First-principles data

WPtNi2Al4 (R3m); SevenNet-0 (machine-learned potential); shear modulus (Hill average) 17.28 GPa; Young's modulus (Hill average) 49.96 GPa; elastic constant C11 192.0 GPa; elastic constant C12 139.5 GPa; elastic constant C13 122.2 GPa; elastic constant C33 228.6 GPa
C12H8AgN5O3 (C2), at 4.5 GPa; r2SCAN+D3(BJ); mean electron mass 1.76 electron masses
Na2ThSb2 (P-3m1), [1-100], [11-20] shear strain component = +2.25%; HSE06 hybrid DFT; calculated band gap 1.17 eV
ErIrSi3 (I4mm), +1.6% [001] uniaxial strain; SevenNet-l3i5 (machine-learned potential); energy relative to the unstrained cell 1.157 meV/atom; uniaxial stress, positive in tension 1.350 GPa